First-principles data

LDA run on trigonal Ge3SSeTe in #156, nanosheet, 2 monolayers finished: cleavage energy E_cl = 1.32 J/m²
PET-OMat-S+D3(BJ) (machine-learned potential) run on trigonal Sn2SeS3 in #164, nanosheet, 3 monolayers finished: cleavage energy E_cl = 0.34 J/m²